Ta diffusion along the Σ5(310)[001] symmetric tilt GB in bcc Mo by r²SCAN (remark: this method missed its lab check) -> energy difference between substitutional Ta and the most stable state of Ta there 0.00 eV, E(Ta_Mo + V_Mo pair) − E(most stable Ta state there) 1.74 eV, relative energy of the Ta interstitial or interstitialcy, referenced to the most stable Ta state there 2.09 eV